Calculated properties

Calculations on O-vacancy defect in an a-In-Ga-O film composition of In:Ga = 1:1 (atomic) with HSE06 (relaxed in HSE06) (remark: a learned potential made the glass; not checked against measurements) yield a σ(E<sub>m</sub>) for long-range migration from the deepest site, over samples, q = +2 of 0.29 eV.
Calculations on an O vacancy in amorphous In-Ga-Zn oxide (In:Ga:Zn = 2:1:1) with HISS (remark: a learned potential made the glass; not checked against measurements) yield a σ(E<sub>m</sub>) for long-range migration from the deepest site, over samples, q = +2 of 0.25 eV.
Calculations on O-vacancy defect in an a-In-Zn-O film composition of In:Zn = 1:2 (atomic) with DFT-r2SCAN (remark: a learned potential made the glass; not checked against measurements) yield a σ(E<sub>m</sub>) for long-range migration from the deepest site, over samples, q = +2 of 0.15 eV.
With DFT-r2SCAN, we obtain for O-vacancy defect in an a-In-Zn-O film composition of In:Zn = 2:1 (atomic) (remark: a learned potential made the glass; not checked against measurements) a σ(E<sub>m</sub>) for long-range migration from the deepest site, over samples, q = +2 of 0.25 eV.